{"compound": "monoclinic Ga2O3(100) on a cubic GaAs(110) substrate", "method": "r2SCAN+rVV10 with HSE06 band edges", "VBM of Ga2O3 relative to GaAs [eV]": -2.53, "CBM of Ga2O3 relative to GaAs [eV]": 0.333, "experimental value": "the interface of GaAs with Ga2O3: valence band offset = 2.6 eV (GaAs's edge is the higher, MBE film, internal photoemission), conduction band offset = 0.8 eV (Ga2O3's edge is the higher, film, oxide grown by MBE, internal photoemission)"}
{"compound": "I4/mmm In(001) on P63mc AlN(11-20)", "method": "r2SCAN+rVV10 with HSE06 band edges", "remark": "this method failed a lab check: a barrier's change between two metals on one substrate", "electron Schottky barrier [eV]": 2.43, "hole Schottky barrier [eV]": 3.22}
{"compound": "P-3m1 NiTe2(0001) on Fm-3m HgF2(111)", "method": "r2SCAN+rVV10", "remark": "this method failed a lab check: work of separation", "work of interfacial separation [J/m^2]": 0.827}
{"compound": "cubic SrF2(110) on a monoclinic ScAl3N4(010) [wurtzite (11-20)] substrate", "method": "r2SCAN+rVV10 with HSE06 band edges", "VBM of SrF2 relative to ScAl3N4 [eV]": -4.01, "CBM of SrF2 relative to ScAl3N4 [eV]": 0.0191}